When AlIn5As6 [Cm] is calculated with LDA, the calculated energy gap between occupied and unoccupied states is 0.000 eV. When W_Se[0] (site 4 of 4) in ordered W0.5Mo0.5Se2 [C2/m] (24-atom supercell) is calculated with GFN1-xTB (tight binding) (remark: doubtful: it relaxed to a cell whose proportions differ from the given one's by over 8%), the calculated energy gap between occupied and unoccupied states is 0.019 eV.